When an ordered alloy formed by replacing 1 out of every 16 W atoms with Nb in tungsten [No. 229] (charge-neutral W$_{15}$Nb cell with Pm-3m symmetry, uniaxial tensile loading along [100], all other stress components relaxed to zero) is calculated with r²SCAN, the true tensile stress (at 1% tensile strain) is 4.39 GPa, the true tensile stress (at 2.5% tensile strain) is 10.4 GPa, the true tensile stress (at 5% tensile strain) is 18.6 GPa, the true tensile stress (at 7.5% tensile strain) is 24.9 GPa, the true tensile stress (at 10% tensile strain) is 29.3 GPa and the true tensile stress (at 12.5% tensile strain) is 31.4 GPa.
When zirconia [No. 14] (baddeleyite lattice, a < b < c, β = 99°, stretched along [001], other σ$_{ij}$ = 0) is calculated with RPBE, the true tensile stress (at 1% tensile strain) is 2.12 GPa, the true tensile stress (at 2.5% tensile strain) is 5.20 GPa, the true tensile stress (at 3.8% tensile strain) is 7.15 GPa, the true tensile stress (at 4.4% tensile strain) is 7.89 GPa, the true tensile stress (at 4.7% tensile strain) is 8.16 GPa and the true tensile stress (at 5% tensile strain) is 7.90 GPa.
We ran GGA-PBEsol on silver [No. 225] (under [211] uniaxial tensile stress) (remark: past the first instability in r2SCAN) and found that its true tensile stress (at 10% tensile strain) is 6.91 GPa, its true tensile stress (at 12.5% tensile strain) is 7.61 GPa, its true tensile stress (at 15% tensile strain) is 7.98 GPa, its true tensile stress (at 17.5% tensile strain) is 8.07 GPa, its true tensile stress (at 20% tensile strain) is 7.97 GPa and its true tensile stress (at 22.5% tensile strain) is 7.66 GPa.
When NbAl3 [I4/mmm] (D022 structure, under a constant hydrostatic pressure of 4 GPa, in tension along [100], other stresses relaxed, stress and strain counted from the hydrostatic state) is calculated with r²SCAN (remark: past the first instability in r2SCAN), the true tensile stress (at 15% tensile strain) is 26.6 GPa, the true tensile stress (at 16.2% tensile strain) is 26.4 GPa and the true tensile stress (at 17.5% tensile strain) is 20.1 GPa.
We ran GGA-PBEsol on nickel monoaluminide [No. 221] (under [210] uniaxial tensile stress) (remark: past the first instability in r2SCAN) and found that its true tensile stress (at 45% tensile strain) is 23.5 GPa.
When an ordered alloy formed by replacing 1 out of every 16 Cu atoms with Mg in copper [No. 225] (neutral Im-3m Cu$_{15}$Mg cell, [110] uniaxial tensile loading, all other stresses relaxed to zero) is calculated with GGA-PBEsol, the true tensile stress (at 8.1% tensile strain) is 4.70 GPa, the true tensile stress (at 8.8% tensile strain) is 4.56 GPa and the true tensile stress (at 10% tensile strain) is 3.93 GPa.
When Ga2O3 [C2/m] (β-gallia-type structure, axes b < c < a, β = 104°, in uniaxial strain normal to (010), lateral lattice held) is calculated with r²SCAN, the true tensile stress (at 1.2% tensile strain) is 4.12 GPa, the true tensile stress (at 3% tensile strain) is 9.76 GPa and the true tensile stress (at 6% tensile strain) is 17.8 GPa.
When boron arsenide [No. 216] (constant hydrostatic P = −2 GPa, tension ∥ [111], other σ$_{ij}$ relaxed, σ and ε referenced to the state under P alone) is calculated with RPBE, the true tensile stress (at 13.8% tensile strain) is 22.5 GPa, the true tensile stress (at 15% tensile strain) is 22.4 GPa, the true tensile stress (at 15.6% tensile strain) is 21.8 GPa, the true tensile stress (at 16.2% tensile strain) is 21.3 GPa and the true tensile stress (at 17.5% tensile strain) is 19.4 GPa.